## neutral Cl atom interacting with a neutral Bi atom in vacuum, energies in the center-of-mass system, collision at zero impact parameter, lowest state found
scalar-relativistic CCSD(T) results
remark: not checked against measurements; lacks spin-orbit coupling, which matters here
classical turning point at 1 eV: 1.912 angstrom
classical turning point at 3 eV: 1.833 angstrom
classical turning point at 10 eV: 1.665 angstrom
classical turning point at 30 eV: 1.442 angstrom
classical turning point at 100 eV: 1.146 angstrom

## neutral Te atom interacting with a neutral Pt atom in vacuum, energies in the center-of-mass system, collision at zero impact parameter, lowest state found
scalar-relativistic r2SCAN results
remark: not checked against measurements; lacks spin-orbit coupling, which matters here
classical turning point at 1 eV: 1.879 angstrom
classical turning point at 3 eV: 1.824 angstrom
classical turning point at 10 eV: 1.694 angstrom
classical turning point at 30 eV: 1.512 angstrom
classical turning point at 100 eV: 1.265 angstrom

## an isolated pair of neutral Li and O atoms, lowest electronic state found, head-on collision, by centre-of-mass energy
scalar-relativistic PBE0 results
remark: not checked against measurements
classical turning point at 1 eV: 1.091 angstrom
classical turning point at 3 eV: 1.026 angstrom
classical turning point at 10 eV: 0.884 angstrom
classical turning point at 30 eV: 0.669 angstrom
classical turning point at 100 eV: 0.4309 angstrom
classical turning point at 300 eV: 0.2825 angstrom

## neutral Zr atom interacting with a neutral Tc atom in vacuum, energies in the center-of-mass system, collision at zero impact parameter, lowest state found
scalar-relativistic PBE0 results
remark: not checked against measurements
classical turning point at 1000 eV: 0.665 angstrom
classical turning point at 3000 eV: 0.4726 angstrom

## neutral Ne atom interacting with a neutral La atom in vacuum, energies in the center-of-mass system, collision at zero impact parameter, lowest state found
scalar-relativistic MP2 results
remark: not checked against measurements
classical turning point at 1 eV: 2.246 angstrom
classical turning point at 3 eV: 1.911 angstrom
classical turning point at 10 eV: 1.582 angstrom
classical turning point at 100 eV: 0.974 angstrom
classical turning point at 300 eV: 0.746 angstrom
classical turning point at 1000 eV: 0.510 angstrom

## neutral Ti atom interacting with a neutral Xe atom in vacuum, energies in the center-of-mass system, collision at zero impact parameter, lowest state found
scalar-relativistic Hartree-Fock results
remark: not checked against measurements
classical turning point at 1000 eV: 0.617 angstrom
classical turning point at 3000 eV: 0.431 angstrom

## Tc–Tc pair (neutral atoms, isolated), energies in the center-of-mass system, collision at zero impact parameter, lowest state found
scalar-relativistic CCSD(T) results
remark: not checked against measurements; less sure, as one determinant describes the pair poorly
classical turning point at 3 eV: 1.581 angstrom
classical turning point at 10 eV: 1.476 angstrom

## neutral Ge atom interacting with a neutral Hf atom in vacuum, energies in the center-of-mass system, collision at zero impact parameter, lowest state found
scalar-relativistic ωB97M-V results
remark: not checked against measurements; lacks spin-orbit coupling, which matters here
classical turning point at 1 eV: 1.898 angstrom
classical turning point at 3 eV: 1.807 angstrom
classical turning point at 10 eV: 1.621 angstrom
classical turning point at 30 eV: 1.393 angstrom
classical turning point at 100 eV: 1.125 angstrom

## neutral Na atom interacting with a neutral As atom in vacuum, energies in the center-of-mass system, collision at zero impact parameter, lowest state found
scalar-relativistic MP2 results
remark: not checked against measurements
classical turning point at 1 eV: 2.025 angstrom
classical turning point at 3 eV: 1.823 angstrom
classical turning point at 10 eV: 1.480 angstrom
classical turning point at 30 eV: 1.161 angstrom
classical turning point at 100 eV: 0.886 angstrom
classical turning point at 300 eV: 0.671 angstrom

## neutral Pd atom interacting with a neutral Hf atom in vacuum, energies in the center-of-mass system, collision at zero impact parameter, lowest state found
scalar-relativistic LDA results
remark: not checked against measurements; lacks spin-orbit coupling, which matters here
classical turning point at 1 eV: 1.729 angstrom
classical turning point at 3 eV: 1.677 angstrom
classical turning point at 10 eV: 1.557 angstrom
classical turning point at 30 eV: 1.388 angstrom
classical turning point at 100 eV: 1.158 angstrom

## neutral Mn atom interacting with a neutral Ga atom in vacuum, energies in the center-of-mass system, collision at zero impact parameter, lowest state found
scalar-relativistic Hartree-Fock results
remark: not checked against measurements
classical turning point at 3000 eV: 0.378 angstrom

## neutral Ne atom interacting with a neutral Ta atom in vacuum, energies in the center-of-mass system, collision at zero impact parameter, lowest state found
scalar-relativistic r2SCAN results
remark: not checked against measurements; lacks spin-orbit coupling, which matters here
classical turning point at 1 eV: 1.999 angstrom
classical turning point at 3 eV: 1.737 angstrom
classical turning point at 10 eV: 1.464 angstrom
classical turning point at 30 eV: 1.215 angstrom
classical turning point at 100 eV: 0.939 angstrom
classical turning point at 300 eV: 0.715 angstrom

## neutral Al atom interacting with a neutral Hf atom in vacuum, energies in the center-of-mass system, collision at zero impact parameter, lowest state found
scalar-relativistic LDA results
remark: not checked against measurements; lacks spin-orbit coupling, which matters here
classical turning point at 1 eV: 1.907 angstrom
classical turning point at 3 eV: 1.779 angstrom
classical turning point at 10 eV: 1.551 angstrom
classical turning point at 30 eV: 1.302 angstrom
classical turning point at 100 eV: 1.025 angstrom

## neutral K atom interacting with a neutral Ru atom in vacuum, energies in the center-of-mass system, collision at zero impact parameter, lowest state found
scalar-relativistic MP2 results
remark: not checked against measurements
classical turning point at 10 eV: 1.520 angstrom
classical turning point at 30 eV: 1.295 angstrom
classical turning point at 100 eV: 1.026 angstrom
classical turning point at 300 eV: 0.803 angstrom
classical turning point at 1000 eV: 0.571 angstrom
classical turning point at 3000 eV: 0.3906 angstrom

## an isolated pair of neutral Zn and Se atoms, lowest electronic state found, head-on collision, by centre-of-mass energy
scalar-relativistic CCSD(T) results
remark: not checked against measurements
classical turning point at 1 eV: 1.778 angstrom
classical turning point at 3 eV: 1.670 angstrom
classical turning point at 10 eV: 1.482 angstrom
classical turning point at 30 eV: 1.260 angstrom
classical turning point at 100 eV: 1.006 angstrom
classical turning point at 300 eV: 0.799 angstrom

## neutral Br atom interacting with a neutral Hf atom in vacuum, energies in the center-of-mass system, collision at zero impact parameter, lowest state found
scalar-relativistic r2SCAN results
remark: not checked against measurements
classical turning point at 300 eV: 0.912 angstrom
classical turning point at 1000 eV: 0.675 angstrom
classical turning point at 3000 eV: 0.4987 angstrom

## neutral F atom interacting with a neutral Re atom in vacuum, energies in the center-of-mass system, collision at zero impact parameter, lowest state found
scalar-relativistic PBE0 results
remark: not checked against measurements
classical turning point at 300 eV: 0.696 angstrom
classical turning point at 1000 eV: 0.4974 angstrom
classical turning point at 3000 eV: 0.3397 angstrom

## neutral Al atom interacting with a neutral Pd atom in vacuum, energies in the center-of-mass system, collision at zero impact parameter, lowest state found
scalar-relativistic LDA results
remark: not checked against measurements
classical turning point at 1000 eV: 0.520 angstrom
classical turning point at 3000 eV: 0.3507 angstrom

## neutral Fe atom interacting with a neutral I atom in vacuum, energies in the center-of-mass system, collision at zero impact parameter, lowest state found
scalar-relativistic MP2 results
remark: not checked against measurements
classical turning point at 1 eV: 1.904 angstrom
classical turning point at 3 eV: 1.787 angstrom
classical turning point at 10 eV: 1.612 angstrom
classical turning point at 30 eV: 1.390 angstrom
classical turning point at 300 eV: 0.869 angstrom
classical turning point at 1000 eV: 0.622 angstrom

## neutral Mn atom interacting with a neutral Re atom in vacuum, energies in the center-of-mass system, collision at zero impact parameter, lowest state found
scalar-relativistic MP2 results
remark: not checked against measurements; lacks spin-orbit coupling, which matters here; far from CCSD(T), as second order isn't enough
classical turning point at 10 eV: 1.379 angstrom
classical turning point at 30 eV: 1.247 angstrom

## neutral Sb atom interacting with a neutral Hf atom in vacuum, energies in the center-of-mass system, collision at zero impact parameter, lowest state found
scalar-relativistic LDA results
remark: not checked against measurements
classical turning point at 300 eV: 0.982 angstrom
classical turning point at 1000 eV: 0.736 angstrom
classical turning point at 3000 eV: 0.543 angstrom

## neutral Cs atom interacting with a neutral Tl atom in vacuum, energies in the center-of-mass system, collision at zero impact parameter, lowest state found
scalar-relativistic ωB97M-V results
remark: not checked against measurements; lacks spin-orbit coupling, which matters here
classical turning point at 1 eV: 2.576 angstrom
classical turning point at 3 eV: 2.330 angstrom
classical turning point at 10 eV: 1.990 angstrom
classical turning point at 30 eV: 1.663 angstrom
classical turning point at 100 eV: 1.327 angstrom

## neutral Si atom interacting with a neutral Nb atom in vacuum, energies in the center-of-mass system, collision at zero impact parameter, lowest state found
scalar-relativistic LDA results
remark: not checked against measurements
classical turning point at 1 eV: 1.689 angstrom
classical turning point at 3 eV: 1.624 angstrom
classical turning point at 10 eV: 1.471 angstrom
classical turning point at 30 eV: 1.263 angstrom
classical turning point at 100 eV: 1.008 angstrom
classical turning point at 300 eV: 0.754 angstrom

## neutral Cl atom interacting with a neutral Hg atom in vacuum, energies in the center-of-mass system, collision at zero impact parameter, lowest state found
scalar-relativistic PBE0 results
remark: not checked against measurements
classical turning point at 1000 eV: 0.615 angstrom
classical turning point at 3000 eV: 0.4307 angstrom

## an isolated pair of neutral Cs and Pb atoms, lowest electronic state found, head-on collision, by centre-of-mass energy
scalar-relativistic ωB97M-V results
remark: not checked against measurements
classical turning point at 300 eV: 1.064 angstrom
classical turning point at 1000 eV: 0.795 angstrom
classical turning point at 3000 eV: 0.582 angstrom

## neutral B atom interacting with a neutral Mo atom in vacuum, energies in the center-of-mass system, collision at zero impact parameter, lowest state found
scalar-relativistic MP2 results
remark: not checked against measurements
classical turning point at 1 eV: 1.403 angstrom
classical turning point at 3 eV: 1.338 angstrom
classical turning point at 10 eV: 1.202 angstrom
classical turning point at 30 eV: 1.017 angstrom
classical turning point at 100 eV: 0.790 angstrom
classical turning point at 300 eV: 0.578 angstrom

## neutral Na atom interacting with a neutral Zr atom in vacuum, energies in the center-of-mass system, collision at zero impact parameter, lowest state found
scalar-relativistic r2SCAN results
remark: not checked against measurements; r2SCAN's free Zr atom has a configuration that isn't the lowest in CCSD(T)
classical turning point at 1 eV: 2.164 angstrom
classical turning point at 3 eV: 1.886 angstrom
classical turning point at 10 eV: 1.558 angstrom
classical turning point at 30 eV: 1.274 angstrom
classical turning point at 100 eV: 0.949 angstrom

## neutral Ni atom interacting with a neutral Ba atom in vacuum, energies in the center-of-mass system, collision at zero impact parameter, lowest state found
scalar-relativistic CCSD(T) results
remark: not checked against measurements
classical turning point at 1000 eV: 0.636 angstrom
classical turning point at 3000 eV: 0.4557 angstrom

## an isolated pair of neutral Li and Ar atoms, lowest electronic state found, head-on collision, by centre-of-mass energy
scalar-relativistic PBE0 results
remark: not checked against measurements
classical turning point at 1 eV: 1.819 angstrom
classical turning point at 3 eV: 1.540 angstrom
classical turning point at 10 eV: 1.244 angstrom
classical turning point at 30 eV: 0.959 angstrom
classical turning point at 100 eV: 0.624 angstrom
classical turning point at 300 eV: 0.4127 angstrom

## neutral B atom interacting with a neutral Sn atom in vacuum, energies in the center-of-mass system, collision at zero impact parameter, lowest state found
scalar-relativistic PBE0 results
remark: not checked against measurements
classical turning point at 1000 eV: 0.3989 angstrom
classical turning point at 3000 eV: 0.2527 angstrom

## an isolated pair of neutral Sr and Pt atoms, lowest electronic state found, head-on collision, by centre-of-mass energy
scalar-relativistic r2SCAN results
remark: not checked against measurements; lacks spin-orbit coupling, which matters here
classical turning point at 1 eV: 1.815 angstrom
classical turning point at 3 eV: 1.751 angstrom
classical turning point at 10 eV: 1.614 angstrom
classical turning point at 30 eV: 1.426 angstrom
classical turning point at 100 eV: 1.180 angstrom

## neutral Li atom interacting with a neutral F atom in vacuum, energies in the center-of-mass system, collision at zero impact parameter, lowest state found
scalar-relativistic CCSD(T) results
remark: not checked against measurements; less sure, as one determinant describes the pair poorly
classical turning point at 1000 eV: 0.1642 angstrom
classical turning point at 3000 eV: 0.0810 angstrom